Computed values

1. Tl3BO3 [P6_3/m]: r²SCAN static permittivity 13.0
2. NiAgTe [P4/nmm], using the NiCuTe cell parameters: PBEsol resistivity times mean free path, ρλ (along c) 14.64 10⁻¹⁶ Ω m²